First-principles data

Ni-doped (11-21)[1-100] symmetric tilt grain boundary in hcp Ru, solute in place of Ru, solute density per area 4.77 nm⁻² by LAK + Landauer transport (remark: the same calculation in r2SCAN missed its lab check on pure metals' clean boundaries; may not be converged) → increase in resistance-area product over the clean boundary 0.036 fΩ m², specific resistance 0.434 fΩ m², average probability of electron reflection 40.6 %, area-normalised Landauer conductance, G/A 0.9347 ×10¹⁵ S/m²
gas-phase dissociation Ti(NMe2)3(O2CH)⁻ → Ti(NMe2)2(O2CH)⁻ + NMe2 by ωB97M-V//ωB97X-D3(BJ) (remark: not checked against measurements; a ground state's spin is unsure) → reaction energy for dissociation at 0 K 3.51 eV
unsupported (001) nanosheet comprising 6 cationic layers of orthorhombic Pca21-HfO2, polar axis c, 1×2 cell, with 2 × (OH⁻ added on the positive face and H⁺ added on the negative face), doped with 2 N for O and 1 O vacancy per 52 Å² cell, dopants in the outermost cation layer at the polarization's positive face by LDA on r²SCAN+rVV10 geometries (remark: the same calculation in r2SCAN+rVV10 missed its lab check; includes a lasting rearrangement of the host; the doped film is only metastable with the dopants in the middle; includes a rearrangement of a face with the dopants in the middle) → segregation energy E_seg relative to the slab center (negative = favorable) -0.622 eV per N
amorphous phase of GeO2, reaction Ge-O + HCl → Ge-Cl + H-O of one molecule with one Ge-O bond, one typical bond, r = 1.74 Å, θ(Ge–O–Ge) = 126°, nearest neighbors of attacked Ge: 4 O, of leaving O: 2 Ge by r²SCAN on r²SCAN+rVV10 geometries (remark: the same calculation in r2SCAN+rVV10 missed its lab check on reaction energies; a learned potential made the glass; the attacked bond doesn't fully break) → reaction energy relative to the gas-phase molecule and the pristine glass (negative = exothermic) 0.87 eV
gaseous SbMe2(tBu), name: (tert-butyl)dimethylantimony by ωB97M-V without VV10//ωB97X-D3(BJ) (remark: not checked against measurements) → electronic contribution to the mean static polarizability 18.1 Å3
MoN in No. 62, Ca_Mo by optB86b-vdW on r²SCAN geometries (remark: not checked against measurements; the perfect host can distort, which makes this less sure) → heat of solution of calcium (references: bulk Ca and bulk Mo) -0.24 eV
bare tetragonal W2N(001), of the β-Mo2N type, ordered monolayer of the carboxylic acid C7H6O2 (R-COOH → RCOO* + ½ H2, R = phenyl), packing density 3.64 molecules/nm², 2 per supercell by optB88-vdW on rev-vdW-DF2 geometries (remark: not checked against measurements; noisy by about 0.05 eV) → substrate work function before coating 4.23 eV
ferroelectric TaLiO3, Co_i by r²SCAN with HSE06 band edges (remark: a lower state may be missing; such peaks were too low in GaN) → peak photon energy emitted if hole capture by the +1 charge state is radiative 2.49 eV
cleavage of the Si-N bond in Si(NHSiH3)2(OH)-NHSiH3 (Si3N4 cluster model) by aqueous F⁻ in the presence of NH4⁺, explicit solvation by 3 extra waters, 1 molar etchant in preassociated form, associative channel, distinct from the lowest channel identified by PBE0-D3(BJ)/SMD//B3LYP-D4 (remark: this method missed its lab check; ωB97M-V's Si-N barriers are far below those from measured etch rates) → Gibbs free energy of activation ΔG‡ at 25 °C for the greatest climb from the reactants or any previously reached minimum 49.0 kJ/mol
reaction of MoBr4 with HCOOH to form Mo(HCOO)Br3 and HBr in the gas phase by transition-state theory with Eckart tunneling on ωB97M-V//ωB97X-D3(BJ) (remark: this method missed its lab check on rates) → log10 P_rxn (per collision, T = 100 °C, high-pressure limit) -8.6, log10 P_rxn (per collision, T = 200 °C, high-pressure limit) -7.7, log10 P_rxn (per collision, T = 300 °C, high-pressure limit) -7.0, log10 P_rxn (per collision, T = 400 °C, high-pressure limit) -6.5
solid Fe(C7H5Cl2)(C5H5) (C7H5Cl2 has SMILES ClC(Cl)=C[c-]1cccc1), crystalline molecular solid, P21/c symmetry, primitive-cell Z = 4 by rev-vdW-DF2 (remark: this method missed its lab check on differences between like compounds) → zero-point energy contribution to the sublimation enthalpy -3.0 kJ/mol
HfZrO4 in Pc, N on O's site next to W on Hf's site, polar orthorhombic phase, Hf and Zr in alternate (001) planes, charge -1, spin 1, on the O site with 2 Hf and 2 Zr at a mean 2.19 Å, about C1 symmetry, nucleus: Zr with 7 O at 2.04 to 2.25 Å, 3.44 Å from the atom with the most spin by DD-PBE0 on HSE06 geometries (remark: hardly checked against measurements for such a metal; the isotropic part is numerically unsure by about 3 MHz; the isotropic part lacks core polarization) → a_iso(⁹¹Zr) -6.14 MHz
alpha-Al2O3 in No. 167, Ag_Al, charge -1, spin 1/2, about C1 symmetry, nucleus: O with 3 Al at 1.83 to 1.97 Å and 1 Ag at 2.17 Å, 2.17 Å from the atom with the most spin by r²SCAN on HSE06 geometries (remark: in a test radical the isotropic part was over 25% off the all-electron value) → ¹⁷O isotropic hyperfine coupling constant -63.9 MHz, axial component of the ¹⁷O hyperfine tensor, (A∥ − A_iso)/2 -24.7 MHz
interstitial hydrogen close to the interface of o-HfO2(100) with amorphous Al2O3, 1.5 Å into the orthorhombic HfO2 from interface 1, bonded to 1 Hf + 1 O at charge +1, bonded to 2 Hf at charge -1, Fermi level at the VBM of orthorhombic HfO2, against H2 molecules by r2SCAN meta-GGA (remark: one site in one model; the H stays a proton, with its electrons on the stack's own atoms; not checked against measurements) → defect formation energy in charge state 0 2.48 eV
amorphous In-Ga-Zn oxide (In:Ga:Zn = 1:1:2), O atom (bonded to 2 Ga and 1 Zn; 3.15 Å from the defect) at an O vacancy (charge 0; the missing O was bonded to 1 In and 2 Zn; nearest metals Zn at 1.9 Å, Zn at 2.0 Å, Ga at 2.7 Å, In at 2.7 Å and Zn at 3.5 Å) by HSE06 on r²SCAN geometries (remark: such values missed their lab check; a learned potential made the glass) → NQCC C_Q for ¹⁷O 5.37 MHz
reaction of MoCl4 with PH3 to form Mo(PH2)Cl3 and HCl in the gas phase by transition-state theory with Eckart tunneling on PW6B95-D3(BJ)//ωB97X-D3(BJ) (remark: the same calculation in ωB97M-V missed its lab check on rates) → log10 k_HPL at 100 °C (k in cm³/molecule/s) -25.5, log10 k_HPL at 200 °C (k in cm³/molecule/s) -22.9, log10 k_HPL at 300 °C (k in cm³/molecule/s) -21.1, log10 k_HPL at 400 °C (k in cm³/molecule/s) -19.8
reaction Ir(cod)(Cp)* → Ir(Cp)* + cod* on Ir(100), cod: 1,5-cyclooctadiene by rev-vdW-DF2 (remark: this method puts whole depositions too far uphill) → reaction energy for separately adsorbed reactants and products -3.32 eV
zinc-blende GaSb in F-43m, Be on Ga's site, with the pure elements as reservoirs by rev-vdW-DF2 with HSE06 band edges (remark: an unsure finite-size correction; not checked against measurements) → E_form (EF at midgap) 0.18 eV, defect charge state q (EF at midgap) -1 e
O vacancy filled by one H in amorphous SnO2, site average by HISS (remark: a learned potential made the glass; not checked against measurements; some of its traps are shallow in r2SCAN, and may ionise in a larger cell; at some sites another trap is over 1 eV lower) → (+1/-1) transition level below the conduction band -0.63 eV, thermodynamic transition level ε(+1/-1) measured downwards from the CBM, after any downhill hop in each charge state -1.05 eV
gaseous NFCl, name: chlorofluoronitrogen by binary-encounter-Bethe (BEB) theory on G0W0 levels//ωB97X-D3(BJ) (remark: not checked against measurements) → σ_ion (total, electron impact, 12 eV) 0.0289 Å², σ_ion (total, electron impact, 15 eV) 0.397 Å², σ_ion (total, electron impact, 20 eV) 1.44 Å², σ_ion (total, electron impact, 30 eV) 3.29 Å², σ_ion (total, electron impact, 50 eV) 5.15 Å², σ_ion (total, electron impact, 70 eV) 5.77 Å²
AlPt in No. 198, freestanding (100) thin film (t = 0.73 nm), 6 atomic planes, top and bottom both Al/Pt-terminated, each 0.92 Å from the next Al/Pt layer inward as cut, ordered overlayer of 4.2 Cl adatoms per nm² on the upper surface by PBEsol + non-self-consistent spin-orbit coupling on rescaled r²SCAN geometries → N(EF) per atom of the conductor 0.259 states/(eV atom)
wurtzite GaN, Fe_Ga–V_N center, M_tot = 5 μ_B at q = +1, M_tot = 4 μ_B at q = 0 by DD-r²SCAN (remark: such barriers missed their lab check, and real ones can be far lower) → electron capture barrier from Marcus theory (initial charge state +1) 0.76 eV, ΔEb for hole capture, q = 0 (classical, from potential energy curves along the configuration coordinate) 0.80 eV, Marcus activation energy for hole capture by the defect in charge state 0 0.79 eV
Ga2O3 (amorphous), Ga atom (bonded to 4 O; 2.62 Å from the defect) at an O vacancy holding one H (charge +1; as H on metal; the missing O was bonded to 3 Ga; nearest metals Ga at 1.9 Å, Ga at 2.2 Å, Ga at 2.6 Å, Ga at 2.7 Å and Ga at 2.9 Å) by HSE06 on r²SCAN geometries (remark: such values missed their lab check; a learned potential made the glass) → ⁷¹Ga quadrupole coupling C_Q (eQV_zz/h) 29.0 MHz
amorphous In-Zn mixed oxide with a molar In-to-Zn ratio of 1:1, O atom (bonded to 1 In and 2 Zn; 2.88 Å from the defect) at an O vacancy (charge +2; the missing O was bonded to 2 In and 2 Zn; nearest metals Zn at 2.4 Å, In at 2.5 Å, Zn at 2.7 Å, In at 2.8 Å and Zn at 2.9 Å) by r2SCAN meta-GGA (remark: such values missed their lab check; a learned potential made the glass) → NQCC C_Q for ¹⁷O 3.31 MHz, η (EFG) 0.65
Pca2_1 Hf0.5Zr0.5O2(111) ferroelectric capacitor with Pt(111) electrodes under short-circuit boundary conditions, 6 cation planes thick, ordered alloy, fcc Pt strained to fit the film, abrupt single-domain model, polarization counted from cubic fluorite, with 1/2 O removed for each outermost cation at its top interface, polarized away from the top interface by PBEsol on r²SCAN+rVV10 geometries (remark: not checked against measurements; an electrode reconstructed in the reference capacitor) → Φn(top interface) − Φn(stoichiometric top interface) -0.26 eV
Cl-terminated Ge(001)-(2×1), reaction Si2H6(g) + Cl* → SiH3* + SiH3Cl(g) (exchange with a surface group; the two bonds swap partners) at a surface Sn atom next to Ge, surface cell area 2.56 nm² by r²SCAN+rVV10 → ZPE contribution to the surface reaction barrier Ea, referenced to the adsorbed reactant -0.06 eV, zero-point correction to ETS, with the separated reactants as the zero of energy 0.00 eV, ΔZPE_ads before reaction 0.06 eV, change in the reaction energy on including ZPE, for separated reactants going to separated products 0.04 eV
alpha-quartz SiO2, Ga_Si–S_O center, charge +1, C1 symmetry, atom: the defect's S, with 1 O, 1 Si and 1 Ga as neighbours by PBEsol at r²SCAN's lattice → Einstein frequency along the stiffest axis (all other atoms fixed) 476 cm^-1
amorphous In-Ga-Zn oxide (In:Ga:Zn = 5:1:6), O atom (bonded to 1 In, 1 Ga and 1 Zn; 3.77 Å from the defect) at an O vacancy holding one H (charge -1; as H on metal; the missing O was bonded to 2 In and 2 Zn; nearest metals Zn at 2.0 Å, In at 2.0 Å, Zn at 2.2 Å, In at 2.4 Å and Zn at 3.1 Å) by HSE06 on r²SCAN geometries (remark: such values missed their lab check; a learned potential made the glass; it may ionize in a larger cell; metals trap two of the electrons, and in HSE06 such forms are almost never as stable as charge +1) → NQCC C_Q for ¹⁷O 5.27 MHz
ordered In0.5Al0.5P in No. 115, Ga_Al by r²SCAN with HSE06 band edges → only stable charge state 0.00 e
initially bare hexagonal La2O3(0001), after adsorbing 1.7 HBr per nm², 1.20 nm² cell by r²SCAN+rVV10 → mean Bader charge of added H bonded to 1 O 0.56 e, mean H-O bond distance for added H coordinated to 1 O 0.965 Å
amorphous In-Ga mixed oxide with a molar In-to-Ga ratio of 2:1, O atom (of a hydroxyl; neighbours Ga at 1.86 Å (which has 5 O), In at 2.16 Å (5 O); H at 1.026 Å; 1.03 Å from the defect) at interstitial H (charge +1; as a hydroxyl; nearest metals In at 2.3 Å, Ga at 2.4 Å, Ga at 2.7 Å, In at 3.0 Å and In at 3.2 Å) by LAK on r²SCAN geometries (remark: such values missed their lab check; a learned potential made the glass; the sign means little, as η is near 1) → NQCC C_Q for ¹⁷O -4.00 MHz, η (EFG) 0.74
amorphous In-Zn mixed oxide with a molar In-to-Zn ratio of 2:1, In atom (with a share of the trapped electrons; neighbours O at 2.08, 2.41, 2.41 and 2.45 Å; nearest metal In at 3.04 Å; 1.54 Å from the defect) at an O vacancy with one H 2.7 Å away (charge -1; as H on metal; the missing O was bonded to 3 In and 1 Zn; the metals nearest to the vacant site are In at 1.5 Å, In at 2.1 Å, Zn at 2.2 Å, In at 2.4 Å and In at 3.7 Å) by r2SCAN meta-GGA (remark: not checked against measurements; a learned potential made the glass; it may ionize in a larger cell; metals trap two of the electrons, and in HSE06 such forms are almost never as stable as charge +1; without the cell's charged background, about 0.2 eV higher per unit of positive charge; with the core hole its sign may differ) → In 1s XPS binding energy shift (initial-state approximation) referenced to the mean of all In sites in the defect-free film 0.36 eV, defect-induced initial-state shift in the In 1s binding energy of the same atom 0.26 eV